Computed values

We ran r2SCAN+rVV10 on a (110) slab of Rh3NiGa2 (P4/mmm, #123) (8.4 Å thick film) (remark: doubtful) and found that its spin polarization near the Fermi level is -18.64 %.
When a (100) slab of EuPdGe3 (I4mm, #107) (8.9 Å thick film) is calculated with DFT-HSE06 (remark: doubtful), the spin polarization near the Fermi level is 10.39 %.
We ran DFT-PBEsol on Al on the Zn site (Al_Zn) in Sr3CoZnO6 (R-3c, #167) (site fraction 1/4) (remark: doubtful) and found that its spin polarization near the Fermi level is -70.06 % and its net spin magnetic moment per cell is 3 μ_B.
We ran DFT-r2SCAN on Sn substituting for Ti (site 1 of 2) in HfTi2VN4 (P4mm) (1 in 8) and found that its spin polarization near the Fermi level is 22.10 %, its net spin magnetic moment per cell is 7.829 μ_B and its maximum local spin moment is 1.702 μ_B.
When RuCo2Ga4 (I4/mmm, #139) is calculated with DFT-r2SCAN, the spin polarization near the Fermi level is 1.43 %.
When Mg2MnAu9 (P4/mmm) is calculated with rMS-RPBEl, the spin polarization near the Fermi level is -12.62 % and the maximum local spin moment is 4.283 μ_B.
We ran DFT-r2SCAN on Zn on the Al site (Zn_Al) in NiAl2O4 (Fd-3m, #227) (site fraction 1/16) and found that its spin polarization near the Fermi level is -97.66 % and its net spin magnetic moment per cell is 17 μ_B.
We ran r2SCAN+rVV10 on the (110) surface of Mn2ZnGa (Fm-3m) (8.3 Å film) (remark: doubtful) and found that its spin polarization near the Fermi level is -32.93 %.
We ran DFT-PBEsol on Nb on the Zr site (Nb_Zr) (8-fold site) in Zr5MnSb3 (P63/mcm, #193) (site fraction 1/20) (remark: doubtful: the cells may be in different spin or electronic states, so their differences needn't come from the stated change) and found that its spin polarization near the Fermi level is -0.96 %, its net spin magnetic moment per cell is 4.991 μ_B and its maximum local spin moment is 2.424 μ_B.
When a (11-20) slab of RuNi2Cu (R3m, #160) (3.8 Å thick film) is calculated with DFT-HSE06, the spin polarization near the Fermi level is -10.27 % and the maximum local spin moment is 1.708 μ_B.
We ran DFT-PBEsol on Co on the Pd site (Co_Pd) (next to 12 Pd) in CaPd7 (Fm-3m, #225) (site fraction 1/28) (remark: doubtful) and found that its spin polarization near the Fermi level is -14.81 % and its net spin magnetic moment per cell is 5.789 μ_B.
When a neutral V interstitial in Ba3Hf2VO9 (P-3m1) (30-atom cell) is calculated with DFT-r2SCAN, the spin polarization near the Fermi level is 97.82 %, the net spin magnetic moment per cell is 7 μ_B and the maximum local spin moment is 2.178 μ_B.
When a neutral Hf antisite on the vanadium site (Hf_V) in a sheet of ordered Hf0.5Ti0.5VSe4 (36-site supercell) is calculated with DFT-PBEsol (remark: doubtful: the cells may be in different spin or electronic states, so their differences needn't come from the stated change), the spin polarization near the Fermi level is 16.41 % and the net spin magnetic moment per cell is 3.206 μ_B.
We ran mBEEF on Ca on the vanadium site (Ca_V) in cubic spinel MgV2O4 (dopant: Ca, 25%) (remark: not the ground state) and found that its spin polarization near the Fermi level is 100 %, its net spin magnetic moment per cell is 5 μ_B and its maximum local spin moment is 1.649 μ_B.
We ran DFT-r2SCAN on Fe11Si5 (Pm-3m, #221) (remark: doubtful: the average over energy may be far from the value at the Fermi level itself, and can even change the other way) and found that its spin polarization near the Fermi level is -11.30 %.
We ran HISS on a neutral Hf vacancy (V_Hf) in HfCo5 (F-43m, #216) (24-site supercell) (remark: doubtful: the run may have ended in a false, metastable or unconverged electronic or spin state) and found that its spin polarization near the Fermi level is 43.59 %, its net spin magnetic moment per cell is 36.26 μ_B and its maximum local spin moment is 2.325 μ_B.
When Ba3Cr2O8 (R-3m) is calculated with DFT-PBEsol, the spin polarization near the Fermi level is 97.96 % and the maximum local spin moment is 0.756 μ_B.
When a neutral Ag vacancy (V_Ag) (site 1 of 2) in Ag2MnAlS4 (I-4, #82) (32-site supercell) is calculated with MS-PBEl, the spin polarization near the Fermi level is 90.11 %, the net spin magnetic moment per cell is 15 μ_B and the maximum local spin moment is 4.068 μ_B.
We ran N12 on the (110) surface of MnFe2PtNi2 (P4mm) (3.7 Å film) (remark: not the ground state; doubtful) and found that its spin polarization near the Fermi level is -51.80 %.
When the (110) surface of MnCo3Al4 (P4/mmm) (4.0 Å film) is calculated with WC (remark: doubtful), the spin polarization near the Fermi level is -40.51 %.
We ran r2SCAN+D3(BJ) on ordered Hf0.5Zr0.5VSe4 (C2/m, #12) (remark: doubtful: differences from other cells or methods may come from unequal k-meshes, smearings or other settings) and found that its spin polarization near the Fermi level is 69.16 %.
We ran HISS on Ta5Mn4Fe (P4/mmm) and found that its spin polarization near the Fermi level is 39.38 % and its maximum local spin moment is 2.059 μ_B.
We ran DFT-HSE06 on a (101) slab of MnAu4Ag (P4/mmm, #123) (12.5 Å thick film) (remark: not the ground state; doubtful) and found that its spin polarization near the Fermi level is -5.47 %.
When L12 MnPt3 is calculated with DFT-HSE06 (remark: doubtful), the spin polarization near the Fermi level is 6.81 %.
When a neutral Ta vacancy (V_Ta) in Ta2WCo9 (P4/mmm, #123) (48-site supercell) is calculated with r2SCAN+rVV10, the spin polarization near the Fermi level is -64.47 % and the maximum local spin moment is 1.352 μ_B.
We ran DFT-r2SCAN on Sc on the Y site (Sc_Y) in YCoSi (P4/nmm, #129) (site fraction 1/8) and found that its spin polarization near the Fermi level is 10.02 % and its maximum local spin moment is 0.124 μ_B.
We ran DFT-PBEsol on Br on the O site (Br_O) in Ba2ScIrO6 (Fm-3m, #225) (site fraction 1/18) (remark: doubtful: the cells may be in different spin or electronic states, so their differences needn't come from the stated change) and found that its spin polarization near the Fermi level is -18.01 %, its net spin magnetic moment per cell is 2.541 μ_B and its maximum local spin moment is 0.684 μ_B.
When YPt2Ni3 (P6/mmm, #191) is calculated with DFT-PBEsol (remark: doubtful), the spin polarization near the Fermi level is -8.52 % and the maximum local spin moment is 0.162 μ_B.
We ran BEEF-vdW on Ti2Ta2Co (I4/mmm) and found that its spin polarization near the Fermi level is -0.74 % and its maximum local spin moment is 0.625 μ_B.
We ran DFT-HSE06 on ZrNbMn4 (P-3m1, #164) and found that its spin polarization near the Fermi level is -11.79 % and its maximum local spin moment is 4.020 μ_B.
We ran DFT-r2SCAN on a (110) slab of HfCoNiGa (F-43m, #216) (4.2 Å thick film) and found that its spin polarization near the Fermi level is 10.06 % and its maximum local spin moment is 1.234 μ_B.
We ran DFT-HSE06 on a (110) slab of EuIn4 (approximately 9 Å thick, with Tl on the outermost In sites) (remark: doubtful) and found that its spin polarization near the Fermi level is 0.23 %.